DFT results

Q: What does DFT-HSE06 give for Cs2HgClBr3 [Immm] (+1% biaxial strain in the (100) plane)?
A: The calculated VBM–CBM gap is 2.19 eV.

Task: estimate the HSE06+D3(BJ) result for InGaBi2S2 [Cm] (+2.25% shear strain between [001] and [010]).
Answer: calculated VBM–CBM gap 0.75 eV

Task: estimate the DFT-HSE06 result for hexagonal-diamond Ge [P63/mmc] (+2.4% biaxial strain in the (0001) plane).
Answer: calculated VBM–CBM gap 0.00 eV

Q: What does PBE0 give for monoclinic I4KPbTl [Cm, monoclinic]?
A: The calculated VBM–CBM gap is 3.69 eV.